First-principles data

Compound & Symmetry & Functional & Result \\
\hline
KSrBiHfO6 & F-43m & r²SCAN & density-of-states mass of conduction electrons 0.78 m_e; effective DOS Nc (T = 300 K) 1.7e+19 cm⁻³; gap to the next-higher conduction band 4.08 eV; hole eff. mass 2.1 m_e; effective hole mass for density of states calculations 7.1 m_e; NV (300 K) 4.8e+20 cm⁻³ \\
CaEuNBr & R3m & r²SCAN & density-of-states mass of conduction electrons 1.2 m_e; effective DOS Nc (T = 300 K) 3.1e+19 cm⁻³; energy separation to the next conduction band of the same spin 1.72 eV; exchange splitting between the conduction band minima of the two spin channels 0.31 eV; effective hole mass for density of states calculations 42 m_e; NV (300 K) 6.8e+21 cm⁻³ \\
C8H11N5O3 & P-1 & r²SCAN+rVV10 & density-of-states mass of conduction electrons 3.2 m_e; effective DOS Nc (T = 300 K) 1.4e+20 cm⁻³; gap to the next-higher conduction band 0.30 eV; hole eff. mass 8.5 m_e; effective hole mass for density of states calculations 8.8 m_e; NV (300 K) 6.6e+20 cm⁻³ \\
Na2In2B2P4O16(OH)2 & P2_1/c & r²SCAN & density-of-states mass of conduction electrons 0.59 m_e; effective DOS Nc (T = 300 K) 1.1e+19 cm⁻³; gap to the next-higher conduction band 0.26 eV; hole eff. mass 7.6 m_e; effective hole mass for density of states calculations 9.4 m_e; NV (300 K) 7.2e+20 cm⁻³ \\
Sr3GeP4 & Pnma & r²SCAN+rVV10 & density-of-states mass of conduction electrons 1.8 m_e; effective DOS Nc (T = 300 K) 6.1e+19 cm⁻³; gap to the next-higher conduction band 0.00 eV; hole eff. mass 0.39 m_e; effective hole mass for density of states calculations 0.98 m_e; NV (300 K) 2.4e+19 cm⁻³ \\
potassium lanthanum indium bromide KLaIn2Br6 & R3 & r²SCAN+rVV10 & density-of-states mass of conduction electrons 23 m_e; effective DOS Nc (T = 300 K) 2.7e+21 cm⁻³; gap to the next-higher conduction band 0.05 eV; hole eff. mass 3.6 m_e; effective hole mass for density of states calculations 4.6 m_e; NV (300 K) 2.5e+20 cm⁻³ \\
Rb2ThI5Cl & I4mm & r²SCAN+rVV10 & density-of-states mass of conduction electrons 2.0 m_e; effective DOS Nc (T = 300 K) 6.8e+19 cm⁻³; gap to the next-higher conduction band 0.04 eV; hole eff. mass 1.1 m_e; effective hole mass for density of states calculations 3.5 m_e; NV (300 K) 1.7e+20 cm⁻³ \\
calcium zinc aluminum oxide Ca14Zn4Al12O35 & F23 & r²SCAN & density-of-states mass of conduction electrons 1.3 m_e; effective DOS Nc (T = 300 K) 3.8e+19 cm⁻³; gap to the next-higher conduction band 0.39 eV; hole eff. mass 0.78 m_e; effective hole mass for density of states calculations 3.2 m_e; NV (300 K) 1.4e+20 cm⁻³ \\
Ge7Si25 & P1 & r²SCAN & density-of-states mass of conduction electrons 0.88 m_e; effective DOS Nc (T = 300 K) 2.1e+19 cm⁻³; gap to the next-higher conduction band 0.04 eV; hole eff. mass 0.30 m_e; effective hole mass for density of states calculations 0.93 m_e; NV (300 K) 2.3e+19 cm⁻³ \\
Ca4PNSe & Cmcm & r²SCAN & density-of-states mass of conduction electrons 0.46 m_e; effective DOS Nc (T = 300 K) 7.9e+18 cm⁻³; gap to the next-higher conduction band 0.69 eV; hole eff. mass 0.57 m_e; effective hole mass for density of states calculations 0.80 m_e; NV (300 K) 1.8e+19 cm⁻³ \\
Rb2PdI2Cl4 & I4/mmm & r²SCAN+rVV10 & density-of-states mass of conduction electrons 0.53 m_e; effective DOS Nc (T = 300 K) 9.8e+18 cm⁻³; gap to the next-higher conduction band 0.79 eV; hole eff. mass 1.2 m_e; effective hole mass for density of states calculations 4.4 m_e; NV (300 K) 2.3e+20 cm⁻³ \\
K2Sc2SnSe6 & C2/m & r²SCAN+rVV10 & density-of-states mass of conduction electrons 1.8 m_e; effective DOS Nc (T = 300 K) 5.9e+19 cm⁻³; gap to the next-higher conduction band 1.38 eV; hole eff. mass 0.89 m_e; effective hole mass for density of states calculations 2.0 m_e; NV (300 K) 7.3e+19 cm⁻³ \\
C14H12ClCoN11 & P2_1 & r²SCAN+rVV10 & density-of-states mass of conduction electrons 18 m_e; effective DOS Nc (T = 300 K) 1.9e+21 cm⁻³; energy separation to the next conduction band of the same spin 0.90 eV; hole eff. mass 29 m_e; effective hole mass for density of states calculations 10 m_e; NV (300 K) 7.9e+20 cm⁻³ \\
C16H20Cl2CuN8O6 & P-1 & r²SCAN+rVV10 & density-of-states mass of conduction electrons 9.0 m_e; effective DOS Nc (T = 300 K) 6.7e+20 cm⁻³; energy separation to the next conduction band of the same spin 0.54 eV; exchange splitting between the conduction band minima of the two spin channels 0.56 eV; effective hole mass for density of states calculations 16 m_e; NV (300 K) 1.6e+21 cm⁻³ \\
cesium rubidium beryllium fluoride CsRbBeF4 & P2_1/m & r²SCAN & density-of-states mass of conduction electrons 0.52 m_e; effective DOS Nc (T = 300 K) 9.4e+18 cm⁻³; gap to the next-higher conduction band 1.33 eV; hole eff. mass 9.7 m_e; effective hole mass for density of states calculations 11 m_e; NV (300 K) 8.6e+20 cm⁻³ \\
C11H10N2O3 & P21/m & r²SCAN+rVV10 & density-of-states mass of conduction electrons 7.2 m_e; effective DOS Nc (T = 300 K) 4.9e+20 cm⁻³; gap to the next-higher conduction band 0.00 eV; hole eff. mass 36 m_e; effective hole mass for density of states calculations 15 m_e; NV (300 K) 1.5e+21 cm⁻³ \\
C7H7CuINO2 & P21/c & r²SCAN+rVV10 & density-of-states mass of conduction electrons 3.8 m_e; effective DOS Nc (T = 300 K) 1.9e+20 cm⁻³; gap to the next-higher conduction band 0.00 eV; hole eff. mass 4.3 m_e; effective hole mass for density of states calculations 4.7 m_e; NV (300 K) 2.6e+20 cm⁻³ \\
YSF & Pnma & r²SCAN & density-of-states mass of conduction electrons 6.6 m_e; effective DOS Nc (T = 300 K) 4.3e+20 cm⁻³; gap to the next-higher conduction band 0.00 eV; hole eff. mass 1.0 m_e; effective hole mass for density of states calculations 2.6 m_e; NV (300 K) 1e+20 cm⁻³ \\
thallium rhodium fluoride TlRhF4 & C2/c & r²SCAN & density-of-states mass of conduction electrons 3.7 m_e; effective DOS Nc (T = 300 K) 1.8e+20 cm⁻³; gap to the next-higher conduction band 0.73 eV; hole eff. mass 2.8 m_e; effective hole mass for density of states calculations 6.2 m_e; NV (300 K) 3.9e+20 cm⁻³ \\
RhSbF6 & Fm-3m & r²SCAN & density-of-states mass of conduction electrons 7.8 m_e; effective DOS Nc (T = 300 K) 5.5e+20 cm⁻³; gap to the next-higher conduction band 0.00 eV; hole eff. mass 8.0 m_e; effective hole mass for density of states calculations 25 m_e; NV (300 K) 3.2e+21 cm⁻³ \\
CeClF2 & Cmcm & r²SCAN+U & density-of-states mass of conduction electrons 11 m_e; effective DOS Nc (T = 300 K) 9.4e+20 cm⁻³; energy separation to the next conduction band of the same spin 0.00 eV; exchange splitting between the conduction band minima of the two spin channels 0.89 eV; hole eff. mass 42 m_e; effective hole mass for density of states calculations 20 m_e \\
Mn3Fe2W(PO4)6 & P1 & r²SCAN+U & density-of-states mass of conduction electrons 6.2 m_e; effective DOS Nc (T = 300 K) 3.8e+20 cm⁻³; energy separation to the next conduction band of the same spin 0.01 eV; exchange splitting between the conduction band minima of the two spin channels 0.50 eV; hole eff. mass 7.5 m_e; effective hole mass for density of states calculations 6.1 m_e \\
lithium rhenium hydride Li3ReH6 & Cmc2_1 & r²SCAN & density-of-states mass of conduction electrons 1.0 m_e; effective DOS Nc (T = 300 K) 2.5e+19 cm⁻³; gap to the next-higher conduction band 1.20 eV; hole eff. mass 5.5 m_e; effective hole mass for density of states calculations 8.5 m_e; NV (300 K) 6.2e+20 cm⁻³ \\
AcScGa2O6 & R-3 & r²SCAN & density-of-states mass of conduction electrons 0.40 m_e; effective DOS Nc (T = 300 K) 6.5e+18 cm⁻³; gap to the next-higher conduction band 1.98 eV; hole eff. mass 2.6 m_e; effective hole mass for density of states calculations 6.1 m_e; NV (300 K) 3.8e+20 cm⁻³ \\
barium zinc hafnium sulfide Ba6Zn6HfS14 & I4/mcm & r²SCAN & density-of-states mass of conduction electrons 3.8 m_e; effective DOS Nc (T = 300 K) 1.8e+20 cm⁻³; gap to the next-higher conduction band 0.00 eV; hole eff. mass 2.7 m_e; effective hole mass for density of states calculations 3.9 m_e; NV (300 K) 2e+20 cm⁻³ \\
PbCd2Ni6Te3O18 & P63/m & r²SCAN+U & density-of-states mass of conduction electrons 0.67 m_e; effective DOS Nc (T = 300 K) 1.4e+19 cm⁻³; energy separation to the next conduction band of the same spin 0.75 eV; hole eff. mass 11 m_e; effective hole mass for density of states calculations 14 m_e; NV (300 K) 1.4e+21 cm⁻³ \\
Ag2TeO5 & Cc & r²SCAN & density-of-states mass of conduction electrons 3.6 m_e; effective DOS Nc (T = 300 K) 1.7e+20 cm⁻³; gap to the next-higher conduction band 0.12 eV; hole eff. mass 5.8 m_e; effective hole mass for density of states calculations 10 m_e; NV (300 K) 8e+20 cm⁻³ \\
rubidium potassium mercury arsenide Rb2K2HgAs2 & R-3m & r²SCAN+rVV10 & density-of-states mass of conduction electrons 0.28 m_e; effective DOS Nc (T = 300 K) 3.6e+18 cm⁻³; gap to the next-higher conduction band 1.62 eV; hole eff. mass 2.6 m_e; effective hole mass for density of states calculations 5.4 m_e; NV (300 K) 3.2e+20 cm⁻³ \\
sodium lithium neptunium sulfide NaLi2NpS4 & I-4m2 & r²SCAN & density-of-states mass of conduction electrons 5.8 m_e; effective DOS Nc (T = 300 K) 3.5e+20 cm⁻³; energy separation to the next conduction band of the same spin 0.02 eV; hole eff. mass 3.4 m_e; effective hole mass for density of states calculations 4.3 m_e; NV (300 K) 2.2e+20 cm⁻³ \\
C12H24B2F8GdNa5O21 & R32 & r²SCAN+rVV10 & density-of-states mass of conduction electrons 15 m_e; effective DOS Nc (T = 300 K) 1.4e+21 cm⁻³; energy separation to the next conduction band of the same spin 0.08 eV; exchange splitting between the conduction band minima of the two spin channels 0.48 eV; hole eff. mass 32 m_e; effective hole mass for density of states calculations 16 m_e \\
cesium nickel rhodium bromide CsNiRhBr6 & P312 & r²SCAN+U+rVV10 & density-of-states mass of conduction electrons 9.7 m_e; effective DOS Nc (T = 300 K) 7.6e+20 cm⁻³; energy separation to the next conduction band of the same spin 0.02 eV; exchange splitting between the conduction band minima of the two spin channels 0.02 eV; hole eff. mass 16 m_e; effective hole mass for density of states calculations 16 m_e \\
Rb2PbI2Br2 & I4/mmm & r²SCAN+rVV10 & density-of-states mass of conduction electrons 0.75 m_e; effective DOS Nc (T = 300 K) 1.6e+19 cm⁻³; gap to the next-higher conduction band 0.00 eV; hole eff. mass 0.35 m_e; effective hole mass for density of states calculations 1.0 m_e; NV (300 K) 2.5e+19 cm⁻³ \\